formula	symmetry	method	remark	net magnetic moment μ [μ_B/atom]
Ba₂ScInSe₅	Cmc2₁	r2SCAN+rVV10	-	0.00
Y₂Zr₂N₃	R3̄m	r²SCAN	-	0.00
skutterudite Sn3Ir2Te3	R-3	r2SCAN+rVV10	-	0.00
Ag₂TiAl	P4mm	r²SCAN	the magnetic order is undecided	0.00